First-principles data

cubic Ge (No. 227), mode I cleavage on (100), reconstructed surfaces, 8.03 Å × 8.03 Å periodic cell, split where the atomic layer spacing is 1.42 Å by r2SCAN+rVV10 on r2SCAN geometries (remark: not checked against measurements) => relaxed work of separation (both faces together, for the lowest structure found in r2SCAN) 2.39 J/m²